Relaxed structures from a DFT study of Ir(CH2CHCH2)3 adsorbed on Ir(111) precovered with 3.1 CH2CHCH2 per nm²

They can include metastable forms and reference structures, such as a clean host or a free molecule. Learned potentials proposed many of the starting structures, and made any amorphous part.

A slab (C24H40Ir151), relaxed in rev-vdW-DF2 with the first 100 atoms held:
215
Lattice="13.643 0 0 -6.8215 11.8152 0 0 0 32.5" pbc="T T F"
Ir 1.364 0.788 6
Ir 4.093 0.788 6
Ir 6.821 0.788 6
Ir 9.55 0.788 6
Ir 12.279 0.788 6
Ir 0 3.151 6
Ir 2.729 3.151 6
Ir 5.457 3.151 6
Ir 8.186 3.151 6
Ir 10.914 3.151 6
Ir -1.364 5.514 6
Ir 1.364 5.514 6
Ir 4.093 5.514 6
Ir 6.822 5.514 6
Ir 9.55 5.514 6
Ir -2.729 7.877 6
Ir 0 7.877 6
Ir 2.729 7.877 6
Ir 5.457 7.877 6
Ir 8.186 7.877 6
Ir -4.093 10.24 6
Ir -1.364 10.24 6
Ir 1.364 10.24 6
Ir 4.093 10.24 6
Ir 6.822 10.24 6
Ir 0 0 8.228
Ir 2.729 0 8.228
Ir 5.457 0 8.228
Ir 8.186 0 8.228
Ir 10.914 0 8.228
Ir -1.364 2.363 8.228
Ir 1.364 2.363 8.228
Ir 4.093 2.363 8.228
Ir 6.822 2.363 8.228
Ir 9.55 2.363 8.228
Ir -2.729 4.726 8.228
Ir 0 4.726 8.228
Ir 2.729 4.726 8.228
Ir 5.457 4.726 8.228
Ir 8.186 4.726 8.228
Ir -4.093 7.089 8.228
Ir -1.364 7.089 8.228
Ir 1.364 7.089 8.228
Ir 4.093 7.089 8.228
Ir 6.821 7.089 8.228
Ir -5.457 9.452 8.228
Ir -2.729 9.452 8.228
Ir 0 9.452 8.228
Ir 2.729 9.452 8.228
Ir 5.457 9.452 8.228
Ir 0 1.575 10.456
Ir 2.729 1.575 10.456
Ir 5.457 1.575 10.456
Ir 8.186 1.575 10.456
Ir 10.914 1.575 10.456
Ir -1.364 3.938 10.456
Ir 1.364 3.938 10.456
Ir 4.093 3.938 10.456
Ir 6.822 3.938 10.456
Ir 9.55 3.938 10.456
Ir -2.729 6.301 10.456
Ir 0 6.301 10.456
Ir 2.729 6.301 10.456
Ir 5.457 6.301 10.456
Ir 8.186 6.301 10.456
Ir -4.093 8.665 10.456
Ir -1.364 8.665 10.456
Ir 1.364 8.665 10.456
Ir 4.093 8.665 10.456
Ir 6.821 8.665 10.456
Ir -5.457 11.027 10.456
Ir -2.729 11.027 10.456
Ir 0 11.027 10.456
Ir 2.729 11.027 10.456
Ir 5.457 11.027 10.456
Ir 1.364 0.788 12.684
Ir 4.093 0.788 12.684
Ir 6.821 0.788 12.684
Ir 9.55 0.788 12.684
Ir 12.279 0.788 12.684
Ir 0 3.151 12.684
Ir 2.729 3.151 12.684
Ir 5.457 3.151 12.684
Ir 8.186 3.151 12.684
Ir 10.914 3.151 12.684
Ir -1.364 5.514 12.684
Ir 1.364 5.514 12.684
Ir 4.093 5.514 12.684
Ir 6.822 5.514 12.684
Ir 9.55 5.514 12.684
Ir -2.729 7.877 12.684
Ir 0 7.877 12.684
Ir 2.729 7.877 12.684
Ir 5.457 7.877 12.684
Ir 8.186 7.877 12.684
Ir -4.093 10.24 12.684
Ir -1.364 10.24 12.684
Ir 1.364 10.24 12.684
Ir 4.093 10.24 12.684
Ir 6.822 10.24 12.684
Ir 2.737 -0.001 14.915
Ir 8.19 0.006 14.889
Ir 10.919 0.013 14.919
Ir 13.631 0.007 14.916
Ir 4.083 2.349 14.907
Ir -1.362 2.364 14.945
Ir 1.35 2.358 14.919
Ir 6.807 2.365 14.919
Ir 9.559 2.372 14.916
Ir -2.72 4.716 14.914
Ir 0.005 4.712 14.918
Ir 2.721 4.716 14.917
Ir 5.461 4.715 14.886
Ir 8.194 4.713 14.921
Ir -4.075 7.096 14.926
Ir -1.368 7.081 14.889
Ir 1.375 7.098 14.921
Ir 4.08 7.084 14.893
Ir 6.829 7.09 14.873
Ir -5.44 9.449 14.902
Ir -2.736 9.458 14.912
Ir -0.003 9.457 14.896
Ir 2.718 9.465 14.906
Ir 5.438 9.463 14.912
Ir 5.442 0.02 14.955
Ir 8.179 1.562 17.041
Ir 4.1 3.953 17.03
Ir 0.005 6.317 17.045
Ir 5.471 6.311 17.045
Ir 8.137 6.317 17.041
Ir -1.333 8.643 17.047
Ir -5.467 10.999 17.034
Ir -0.005 1.515 17.145
Ir 10.877 1.61 17.141
Ir -1.32 3.962 17.149
Ir 9.53 3.964 17.149
Ir 2.745 6.292 17.14
Ir 4.094 8.641 17.058
Ir 6.806 8.645 17.051
Ir 0.023 11.021 17.061
Ir 2.697 1.574 17.153
Ir 5.454 1.555 17.25
Ir 1.398 3.951 17.16
Ir 6.834 3.959 17.164
Ir -2.698 6.277 17.155
Ir 1.347 8.694 17.183
Ir -2.741 10.996 17.175
Ir 5.462 10.979 17.161
Ir 2.74 11.057 17.191
Ir -4.115 8.626 17.299
C 10.441 1.194 19.186
C 0.63 1.297 19.169
C 1.954 1.98 19.156
C 1.797 3.462 19.193
C -1.476 4.573 19.186
C 9.697 4.635 19.171
C -2.692 5.439 19.158
H 3.685 8.453 19.209
C 4.902 10.903 19.209
C 3.542 11.52 19.176
C 5.516 2.88 19.293
C 6.67 3.761 19.278
C 2.76 6.468 19.31
C 1.507 8.619 19.319
C -3.263 9.111 19.296
C -2.91 10.543 19.26
C 5.585 1.463 19.4
H 4.532 3.345 19.435
C -4.589 8.608 19.416
H 0.702 0.236 19.455
H 9.5 1.671 19.499
H -0.576 5.119 19.506
H 8.817 5.227 19.466
H -2.438 8.421 19.512
H 2.691 3.981 19.559
H 3.662 5.883 19.565
H 1.84 5.973 19.641
C 2.781 7.915 19.617
H 4.914 9.877 19.586
H 6.542 1.028 19.708
H 7.578 3.299 19.679
H 6.483 4.755 19.704
H 0.628 8.059 19.675
H 8.243 9.302 19.66
H 1.459 9.648 19.698
H -1.931 10.728 19.719
H -3.689 11.186 19.696
H 4.709 0.96 19.805
H 2.723 1.556 19.829
H 11.283 1.599 19.773
H -0.136 1.801 19.786
H -1.591 3.649 19.781
H 9.757 3.723 19.792
H 0.922 3.794 19.777
H -2.669 6.319 19.827
H 8.904 7.592 19.789
H 2.787 11.071 19.846
H 5.635 11.506 19.766
H 5.85 7.043 20.003
C 5.553 7.532 20.94
H 5.835 8.589 21.003
H 0.734 6.933 21.516
Ir 3.491 7.327 21.586
H 1.494 9.271 22.078
H 5.675 5.707 22.206
C 5.465 6.779 22.157
C 1.49 7.109 22.284
H 2.124 5.032 22.422
C 1.929 8.424 22.613
C 2.288 6.04 22.814
C 4.869 7.484 23.249
H 5.088 8.548 23.381
H 2.295 8.648 23.618
H 2.61 6.075 23.859
H 4.655 6.944 24.174

A slab (C24H40Ir151), relaxed in rev-vdW-DF2 with the first 100 atoms held:
215
Lattice="13.643 0 0 -6.8215 11.8152 0 0 0 32.5" pbc="T T F"
Ir 1.364 0.788 6
Ir 4.093 0.788 6
Ir 6.821 0.788 6
Ir 9.55 0.788 6
Ir 12.279 0.788 6
Ir 0 3.151 6
Ir 2.729 3.151 6
Ir 5.457 3.151 6
Ir 8.186 3.151 6
Ir 10.914 3.151 6
Ir -1.364 5.514 6
Ir 1.364 5.514 6
Ir 4.093 5.514 6
Ir 6.822 5.514 6
Ir 9.55 5.514 6
Ir -2.729 7.877 6
Ir 0 7.877 6
Ir 2.729 7.877 6
Ir 5.457 7.877 6
Ir 8.186 7.877 6
Ir -4.093 10.24 6
Ir -1.364 10.24 6
Ir 1.364 10.24 6
Ir 4.093 10.24 6
Ir 6.822 10.24 6
Ir 0 0 8.228
Ir 2.729 0 8.228
Ir 5.457 0 8.228
Ir 8.186 0 8.228
Ir 10.914 0 8.228
Ir -1.364 2.363 8.228
Ir 1.364 2.363 8.228
Ir 4.093 2.363 8.228
Ir 6.822 2.363 8.228
Ir 9.55 2.363 8.228
Ir -2.729 4.726 8.228
Ir 0 4.726 8.228
Ir 2.729 4.726 8.228
Ir 5.457 4.726 8.228
Ir 8.186 4.726 8.228
Ir -4.093 7.089 8.228
Ir -1.364 7.089 8.228
Ir 1.364 7.089 8.228
Ir 4.093 7.089 8.228
Ir 6.821 7.089 8.228
Ir -5.457 9.452 8.228
Ir -2.729 9.452 8.228
Ir 0 9.452 8.228
Ir 2.729 9.452 8.228
Ir 5.457 9.452 8.228
Ir 0 1.575 10.456
Ir 2.729 1.575 10.456
Ir 5.457 1.575 10.456
Ir 8.186 1.575 10.456
Ir 10.914 1.575 10.456
Ir -1.364 3.938 10.456
Ir 1.364 3.938 10.456
Ir 4.093 3.938 10.456
Ir 6.822 3.938 10.456
Ir 9.55 3.938 10.456
Ir -2.729 6.301 10.456
Ir 0 6.301 10.456
Ir 2.729 6.301 10.456
Ir 5.457 6.301 10.456
Ir 8.186 6.301 10.456
Ir -4.093 8.665 10.456
Ir -1.364 8.665 10.456
Ir 1.364 8.665 10.456
Ir 4.093 8.665 10.456
Ir 6.821 8.665 10.456
Ir -5.457 11.027 10.456
Ir -2.729 11.027 10.456
Ir 0 11.027 10.456
Ir 2.729 11.027 10.456
Ir 5.457 11.027 10.456
Ir 1.364 0.788 12.684
Ir 4.093 0.788 12.684
Ir 6.821 0.788 12.684
Ir 9.55 0.788 12.684
Ir 12.279 0.788 12.684
Ir 0 3.151 12.684
Ir 2.729 3.151 12.684
Ir 5.457 3.151 12.684
Ir 8.186 3.151 12.684
Ir 10.914 3.151 12.684
Ir -1.364 5.514 12.684
Ir 1.364 5.514 12.684
Ir 4.093 5.514 12.684
Ir 6.822 5.514 12.684
Ir 9.55 5.514 12.684
Ir -2.729 7.877 12.684
Ir 0 7.877 12.684
Ir 2.729 7.877 12.684
Ir 5.457 7.877 12.684
Ir 8.186 7.877 12.684
Ir -4.093 10.24 12.684
Ir -1.364 10.24 12.684
Ir 1.364 10.24 12.684
Ir 4.093 10.24 12.684
Ir 6.822 10.24 12.684
Ir 5.46 0.009 14.922
Ir 10.91 0.008 14.902
Ir 1.361 2.37 14.906
Ir 4.109 2.351 14.923
Ir 6.811 2.36 14.897
Ir 9.554 2.37 14.92
Ir 12.266 2.355 14.898
Ir 0.005 4.731 14.92
Ir 2.719 4.721 14.896
Ir 5.453 4.746 14.919
Ir 8.2 4.717 14.919
Ir 10.904 4.723 14.899
Ir -4.094 7.109 14.916
Ir -1.348 7.078 14.917
Ir 1.35 7.086 14.898
Ir 4.101 7.089 14.923
Ir 6.81 7.081 14.896
Ir -2.74 9.442 14.897
Ir 2.734 9.449 14.904
Ir 5.446 9.448 14.897
Ir -5.45 9.453 14.921
Ir -0.001 9.46 14.9
Ir -6.82 11.811 14.905
Ir -4.101 11.81 14.897
Ir 1.352 11.808 14.896
Ir 8.177 1.58 17.038
Ir -1.368 3.941 17.04
Ir 2.722 6.306 17.038
Ir 6.819 8.659 17.038
Ir -2.73 11.024 17.041
Ir 0.002 1.569 17.064
Ir 2.708 1.582 17.061
Ir 4.084 3.938 17.057
Ir 6.811 3.943 17.055
Ir -2.735 6.306 17.053
Ir 8.181 6.302 17.053
Ir -1.357 8.671 17.053
Ir 1.358 8.685 17.057
Ir 2.732 11.023 17.06
Ir 5.447 11.041 17.062
Ir 10.899 1.549 17.18
Ir 1.352 3.916 17.18
Ir 4.071 8.681 17.178
Ir -5.489 11.031 17.169
Ir -0.005 11.007 17.18
Ir 5.44 1.586 17.298
Ir 9.538 3.955 17.292
Ir -0.008 6.321 17.295
Ir 5.449 6.291 17.305
Ir -4.085 8.652 17.296
C 6.384 0.994 19.3
C 10.699 1.913 19.269
C 10.467 3.369 19.278
C 1.194 4.297 19.269
C 0.937 5.749 19.288
C 5.409 7.4 19.303
C 4.296 8.366 19.275
C -4.125 9.77 19.285
C -5.291 10.67 19.256
C -0.164 11.361 19.274
C 5.096 1.59 19.432
H -2.281 3.985 19.438
C 9.209 4.023 19.426
C 5.278 5.985 19.436
C -0.338 6.373 19.428
C -4.176 8.351 19.431
H 7.254 1.637 19.486
H 1.815 6.387 19.464
H 6.402 7.826 19.493
H -3.152 10.251 19.46
H 7.432 10.212 19.643
H 4.253 0.952 19.714
H 9.86 1.326 19.669
H 11.647 1.63 19.746
H 8.342 3.431 19.736
H 0.38 3.687 19.682
H 2.154 4.028 19.733
H 4.301 5.576 19.715
H -1.191 5.761 19.736
H 8.524 7.892 19.744
H 3.358 7.97 19.689
H 4.549 9.329 19.737
H -0.978 10.753 19.692
H 0.798 11.096 19.733
H -5.108 11.645 19.724
H 5.028 2.613 19.814
H 9.197 5.055 19.788
H 6.129 5.415 19.819
H -0.374 7.404 19.792
H -3.284 7.834 19.797
H 2.137 1.804 20.743
H 5.812 11.69 20.788
H -1.171 3.637 21.217
C 2.095 1.776 21.835
H -5 11.425 21.869
C 5.976 11.687 21.869
H 11.094 1.18 22.237
H 2.677 2.561 22.332
C -1.036 3.387 22.27
H 0.99 4.199 22.294
H 6.447 10.778 22.257
C 1.957 0.506 22.477
C 11.886 0.586 22.701
Ir 0.138 1.605 22.85
H -1.958 3.39 22.86
C 0.192 3.757 22.895
C 1.735 0.437 23.873
C 12.155 0.726 24.087
C 0.449 3.326 24.221
H -5.336 11.281 24.309
H 2.227 1.134 24.552
H 1.445 3.493 24.637
H 5.781 11.72 24.648
H 11.516 1.391 24.673
H -0.358 3.288 24.955

A slab (C24H40Ir151), relaxed in rev-vdW-DF2 with the first 100 atoms held:
215
Lattice="13.643 0 0 -6.8215 11.8152 0 0 0 32.5" pbc="T T F"
Ir 1.364 0.788 6
Ir 4.093 0.788 6
Ir 6.821 0.788 6
Ir 9.55 0.788 6
Ir 12.279 0.788 6
Ir 0 3.151 6
Ir 2.729 3.151 6
Ir 5.457 3.151 6
Ir 8.186 3.151 6
Ir 10.914 3.151 6
Ir -1.364 5.514 6
Ir 1.364 5.514 6
Ir 4.093 5.514 6
Ir 6.822 5.514 6
Ir 9.55 5.514 6
Ir -2.729 7.877 6
Ir 0 7.877 6
Ir 2.729 7.877 6
Ir 5.457 7.877 6
Ir 8.186 7.877 6
Ir -4.093 10.24 6
Ir -1.364 10.24 6
Ir 1.364 10.24 6
Ir 4.093 10.24 6
Ir 6.822 10.24 6
Ir 0 0 8.228
Ir 2.729 0 8.228
Ir 5.457 0 8.228
Ir 8.186 0 8.228
Ir 10.914 0 8.228
Ir -1.364 2.363 8.228
Ir 1.364 2.363 8.228
Ir 4.093 2.363 8.228
Ir 6.822 2.363 8.228
Ir 9.55 2.363 8.228
Ir -2.729 4.726 8.228
Ir 0 4.726 8.228
Ir 2.729 4.726 8.228
Ir 5.457 4.726 8.228
Ir 8.186 4.726 8.228
Ir -4.093 7.089 8.228
Ir -1.364 7.089 8.228
Ir 1.364 7.089 8.228
Ir 4.093 7.089 8.228
Ir 6.821 7.089 8.228
Ir -5.457 9.452 8.228
Ir -2.729 9.452 8.228
Ir 0 9.452 8.228
Ir 2.729 9.452 8.228
Ir 5.457 9.452 8.228
Ir 0 1.575 10.456
Ir 2.729 1.575 10.456
Ir 5.457 1.575 10.456
Ir 8.186 1.575 10.456
Ir 10.914 1.575 10.456
Ir -1.364 3.938 10.456
Ir 1.364 3.938 10.456
Ir 4.093 3.938 10.456
Ir 6.822 3.938 10.456
Ir 9.55 3.938 10.456
Ir -2.729 6.301 10.456
Ir 0 6.301 10.456
Ir 2.729 6.301 10.456
Ir 5.457 6.301 10.456
Ir 8.186 6.301 10.456
Ir -4.093 8.665 10.456
Ir -1.364 8.665 10.456
Ir 1.364 8.665 10.456
Ir 4.093 8.665 10.456
Ir 6.821 8.665 10.456
Ir -5.457 11.027 10.456
Ir -2.729 11.027 10.456
Ir 0 11.027 10.456
Ir 2.729 11.027 10.456
Ir 5.457 11.027 10.456
Ir 1.364 0.788 12.684
Ir 4.093 0.788 12.684
Ir 6.821 0.788 12.684
Ir 9.55 0.788 12.684
Ir 12.279 0.788 12.684
Ir 0 3.151 12.684
Ir 2.729 3.151 12.684
Ir 5.457 3.151 12.684
Ir 8.186 3.151 12.684
Ir 10.914 3.151 12.684
Ir -1.364 5.514 12.684
Ir 1.364 5.514 12.684
Ir 4.093 5.514 12.684
Ir 6.822 5.514 12.684
Ir 9.55 5.514 12.684
Ir -2.729 7.877 12.684
Ir 0 7.877 12.684
Ir 2.729 7.877 12.684
Ir 5.457 7.877 12.684
Ir 8.186 7.877 12.684
Ir -4.093 10.24 12.684
Ir -1.364 10.24 12.684
Ir 1.364 10.24 12.684
Ir 4.093 10.24 12.684
Ir 6.822 10.24 12.684
Ir 2.726 0.004 14.915
Ir 5.461 0.012 14.916
Ir 8.17 0.005 14.903
Ir 6.829 2.34 14.925
Ir -1.355 2.381 14.904
Ir 1.372 2.368 14.917
Ir 4.079 2.369 14.912
Ir 9.539 2.352 14.907
Ir -2.71 4.734 14.923
Ir 0.003 4.72 14.915
Ir 2.72 4.718 14.937
Ir 5.448 4.713 14.889
Ir 8.194 4.732 14.891
Ir -4.095 7.093 14.913
Ir -1.365 7.087 14.892
Ir 1.37 7.099 14.934
Ir 4.081 7.076 14.892
Ir 6.836 7.09 14.899
Ir -2.733 9.45 14.895
Ir -5.451 9.458 14.915
Ir 0.002 9.465 14.915
Ir 2.722 9.45 14.897
Ir 5.458 9.452 14.918
Ir 4.112 11.804 14.912
Ir 6.819 11.8 14.911
Ir -0.016 1.568 17.033
Ir 10.922 1.566 17.046
Ir 9.546 3.92 17.034
Ir 6.834 3.952 17.041
Ir 6.829 8.612 17.047
Ir -2.724 11.001 17.045
Ir 2.749 11.026 17.031
Ir 2.724 1.533 17.144
Ir 4.127 3.974 17.136
Ir -0.024 6.335 17.058
Ir 2.724 6.294 17.134
Ir 5.484 6.297 17.05
Ir 4.098 8.648 17.071
Ir -1.344 8.662 17.054
Ir 5.416 1.611 17.154
Ir 1.343 3.907 17.153
Ir -2.744 6.335 17.18
Ir 8.171 6.264 17.174
Ir -4.059 8.684 17.159
Ir 1.383 8.687 17.182
Ir -5.454 11.037 17.161
Ir -0.026 11.038 17.166
Ir 8.206 1.585 17.296
Ir -1.398 3.946 17.294
Ir 5.441 11.01 17.297
C 3.361 1.358 19.172
C 4.664 2.079 19.151
C 4.494 3.559 19.185
C 0.839 3.735 19.226
C 8.809 6.066 19.2
C -3.506 6.754 19.176
C -3.664 8.242 19.205
H 3.933 8.327 19.201
C -5.881 11.081 19.245
C 8.113 0.499 19.291
C -0.496 4.357 19.29
C 2.74 6.466 19.292
C 1.792 8.756 19.286
C 6.426 10.47 19.264
C 0.112 11.429 19.258
C 8.14 1.92 19.428
C -1.708 3.619 19.411
H 6.4 9.38 19.403
C 5.201 11.181 19.435
H 3.464 0.302 19.467
H 0.799 2.673 19.511
H 5.387 4.096 19.544
H 8.862 5.009 19.506
H -0.531 5.434 19.508
H 2.254 11.809 19.458
H 6.011 0.068 19.621
H 0.936 0.304 19.603
H 3.53 5.759 19.579
H 1.744 6.135 19.606
C 2.956 7.895 19.589
H -2.768 8.775 19.557
H 1.994 9.791 19.58
H 7.238 2.458 19.725
H 11.996 2.56 19.679
H 12.072 0.406 19.773
H 5.431 1.692 19.839
H 2.591 1.841 19.797
H 9.068 2.373 19.787
H 3.611 3.869 19.767
H 11.04 4.128 19.779
H 1.607 4.252 19.815
H -2.727 6.343 19.846
H 8.05 6.586 19.81
H 0.862 8.405 19.761
H -4.55 8.568 19.776
H -5.115 10.491 19.763
H 0.267 10.473 19.764
H 4.33 10.629 19.8
H 5.805 6.613 20.057
C 5.568 7.152 20.982
H 5.99 8.162 21.043
H 0.711 7.168 21.458
Ir 3.497 7.23 21.586
H 1.726 9.411 22.002
C 5.361 6.433 22.206
C 1.468 7.268 22.239
H 5.427 5.344 22.272
H 1.84 5.132 22.431
C 2.051 8.528 22.558
C 2.119 6.121 22.807
C 4.845 7.232 23.275
H 5.207 8.258 23.399
H 2.42 8.724 23.567
H 2.417 6.137 23.859
H 4.542 6.742 24.204

A slab (C24H40Ir151), relaxed in rev-vdW-DF2 with the first 100 atoms held:
215
Lattice="13.643 0 0 -6.8215 11.8152 0 0 0 32.5" pbc="T T F"
Ir 1.364 0.788 6
Ir 4.093 0.788 6
Ir 6.821 0.788 6
Ir 9.55 0.788 6
Ir 12.279 0.788 6
Ir 0 3.151 6
Ir 2.729 3.151 6
Ir 5.457 3.151 6
Ir 8.186 3.151 6
Ir 10.914 3.151 6
Ir -1.364 5.514 6
Ir 1.364 5.514 6
Ir 4.093 5.514 6
Ir 6.822 5.514 6
Ir 9.55 5.514 6
Ir -2.729 7.877 6
Ir 0 7.877 6
Ir 2.729 7.877 6
Ir 5.457 7.877 6
Ir 8.186 7.877 6
Ir -4.093 10.24 6
Ir -1.364 10.24 6
Ir 1.364 10.24 6
Ir 4.093 10.24 6
Ir 6.822 10.24 6
Ir 0 0 8.228
Ir 2.729 0 8.228
Ir 5.457 0 8.228
Ir 8.186 0 8.228
Ir 10.914 0 8.228
Ir -1.364 2.363 8.228
Ir 1.364 2.363 8.228
Ir 4.093 2.363 8.228
Ir 6.822 2.363 8.228
Ir 9.55 2.363 8.228
Ir -2.729 4.726 8.228
Ir 0 4.726 8.228
Ir 2.729 4.726 8.228
Ir 5.457 4.726 8.228
Ir 8.186 4.726 8.228
Ir -4.093 7.089 8.228
Ir -1.364 7.089 8.228
Ir 1.364 7.089 8.228
Ir 4.093 7.089 8.228
Ir 6.821 7.089 8.228
Ir -5.457 9.452 8.228
Ir -2.729 9.452 8.228
Ir 0 9.452 8.228
Ir 2.729 9.452 8.228
Ir 5.457 9.452 8.228
Ir 0 1.575 10.456
Ir 2.729 1.575 10.456
Ir 5.457 1.575 10.456
Ir 8.186 1.575 10.456
Ir 10.914 1.575 10.456
Ir -1.364 3.938 10.456
Ir 1.364 3.938 10.456
Ir 4.093 3.938 10.456
Ir 6.822 3.938 10.456
Ir 9.55 3.938 10.456
Ir -2.729 6.301 10.456
Ir 0 6.301 10.456
Ir 2.729 6.301 10.456
Ir 5.457 6.301 10.456
Ir 8.186 6.301 10.456
Ir -4.093 8.665 10.456
Ir -1.364 8.665 10.456
Ir 1.364 8.665 10.456
Ir 4.093 8.665 10.456
Ir 6.821 8.665 10.456
Ir -5.457 11.027 10.456
Ir -2.729 11.027 10.456
Ir 0 11.027 10.456
Ir 2.729 11.027 10.456
Ir 5.457 11.027 10.456
Ir 1.364 0.788 12.684
Ir 4.093 0.788 12.684
Ir 6.821 0.788 12.684
Ir 9.55 0.788 12.684
Ir 12.279 0.788 12.684
Ir 0 3.151 12.684
Ir 2.729 3.151 12.684
Ir 5.457 3.151 12.684
Ir 8.186 3.151 12.684
Ir 10.914 3.151 12.684
Ir -1.364 5.514 12.684
Ir 1.364 5.514 12.684
Ir 4.093 5.514 12.684
Ir 6.822 5.514 12.684
Ir 9.55 5.514 12.684
Ir -2.729 7.877 12.684
Ir 0 7.877 12.684
Ir 2.729 7.877 12.684
Ir 5.457 7.877 12.684
Ir 8.186 7.877 12.684
Ir -4.093 10.24 12.684
Ir -1.364 10.24 12.684
Ir 1.364 10.24 12.684
Ir 4.093 10.24 12.684
Ir 6.822 10.24 12.684
Ir 2.74 0.004 14.896
Ir 5.466 0.006 14.919
Ir -1.367 2.37 14.892
Ir 1.364 2.373 14.901
Ir 4.101 2.366 14.919
Ir 6.824 2.351 14.925
Ir 9.537 2.365 14.914
Ir 0.006 4.729 14.916
Ir 2.73 4.717 14.918
Ir 5.444 4.732 14.915
Ir 8.196 4.711 14.911
Ir 10.913 4.707 14.924
Ir -1.356 7.078 14.898
Ir 1.359 7.082 14.906
Ir 4.092 7.083 14.909
Ir 6.794 7.074 14.921
Ir 9.549 7.086 14.887
Ir -5.458 9.455 14.884
Ir -2.725 9.466 14.89
Ir 0.003 9.468 14.894
Ir 2.724 9.47 14.899
Ir 5.455 9.463 14.892
Ir 4.091 11.812 14.929
Ir 6.802 11.806 14.919
Ir 8.184 0.006 14.955
Ir -0.005 1.566 17.049
Ir 6.819 3.955 17.04
Ir -2.755 6.341 17.043
Ir 4.091 8.649 17.039
Ir -1.378 8.652 17.046
Ir 2.698 1.564 17.052
Ir 10.946 1.601 17.051
Ir 2.688 6.329 17.054
Ir 8.184 6.329 17.056
Ir -4.1 8.672 17.076
Ir 1.359 8.656 17.061
Ir 6.847 8.68 17.058
Ir -5.434 11.016 17.07
Ir 5.418 1.586 17.151
Ir 8.168 1.607 17.157
Ir -1.326 3.946 17.18
Ir 1.363 3.902 17.158
Ir 4.1 3.931 17.162
Ir -0.026 6.339 17.17
Ir -2.725 11.02 17.191
Ir -0.003 10.975 17.15
Ir 2.735 11.031 17.164
Ir 9.568 3.977 17.293
Ir 5.457 6.328 17.284
Ir 5.48 11.021 17.29
C 4.958 1.111 19.19
C 8.282 2.125 19.231
C 0.786 3.782 19.207
C 4.338 4.278 19.25
C -0.575 4.399 19.18
C -0.499 5.892 19.201
C -0.557 10.82 19.202
C -1.913 11.439 19.174
C 9.482 2.978 19.291
C 4.497 5.739 19.279
C 4.521 10.438 19.279
C 3.13 10.921 19.258
C 9.444 4.397 19.414
H 3.583 6.33 19.446
C 5.747 6.405 19.422
C 5.658 11.286 19.42
H 4.004 1.569 19.491
H 10.435 2.475 19.506
H 7.379 2.68 19.523
H -1.439 6.378 19.507
H 4.664 9.364 19.457
H -0.557 9.771 19.535
H 0.797 2.739 19.56
H 5.233 3.751 19.609
H 9.859 0.103 19.702
H 12.322 0.513 19.719
H 8.498 4.875 19.681
H 6.614 5.816 19.737
H -4.054 9.168 19.65
H 2.417 10.214 19.704
H 8.357 1.195 19.809
H 5.781 1.523 19.797
H -1.325 3.935 19.848
H 3.439 3.915 19.762
H 1.517 4.382 19.776
H 10.329 4.925 19.777
H 0.338 6.295 19.799
H 5.764 7.433 19.788
H 6.594 10.854 19.776
H -2.677 10.961 19.808
H 0.188 11.397 19.776
H -2.689 8.139 20.346
H -5.043 11.556 20.269
C -3.697 8.543 20.48
H 7.266 9.021 20.812
C 9.021 7.833 21.282
C -4.707 11.58 21.311
H 2.956 0.434 21.504
C 7.77 8.448 21.598
H 9.324 6.92 21.8
H -1.479 9.742 21.922
H 7.005 10.967 22.114
H 7.101 7.947 22.301
Ir -4.185 9.656 22.349
C -5.617 11.273 22.351
C -2.071 10.303 22.647
H -1.85 11.373 22.696
H -2.498 7.611 23.084
C -3.065 8.319 23.697
C -5.129 11.136 23.688
C -2.592 9.665 23.799
H 2.462 0.017 24.037
H -5.823 10.802 24.461
H -3.563 7.877 24.561
H -2.805 10.247 24.698
